Computed values

Within rev-vdW-DF2, BHN(CH₃)₂* on Mo(110) is found to have a net QTAIM charge on the adsorbate of -0.60 e, a change in work function due to adsorption of one adsorbate per 1.12 nm² of -0.71 eV and a maximum harmonic vibrational wavenumber of the adsorbate of 2995 cm^-1.

Within r²SCAN+rVV10, TaCl₅ adsorbed on amorphous Al₂O₃ with 7.2 F per nm² (molecular adsorbate, areal density 0.90 nm⁻²) (remark: one small patch, and a learned potential made the glass; the surface is metastable, as it has a lower form; a bond of the surface opens) is found to have a net atoms-in-molecules (Bader) charge on the adsorbate of -0.35 e and an adsorption-induced change in vacuum level, ΔE_vac of -0.08 eV.

BBB/PtSi(011), Si-terminated, axes b < a < c was studied in rev-vdW-DF2, where its net QTAIM charge on the adsorbate equals -1.23 e, its change in work function due to adsorption of one adsorbate per 1.58 nm² equals -0.05 eV and its maximum harmonic vibrational wavenumber of the adsorbate equals 1396 cm^-1.

SiHCH3 adsorbed on Si-terminated Mo5Si3(110) was studied in rev-vdW-DF2 (remark: some starts fell apart, so it may be short-lived), where its net QTAIM charge on the adsorbate equals -0.06 e, its change in work function due to adsorption of one adsorbate per 1.01 nm² equals -0.57 eV and its maximum harmonic vibrational wavenumber of the adsorbate equals 3032 cm^-1.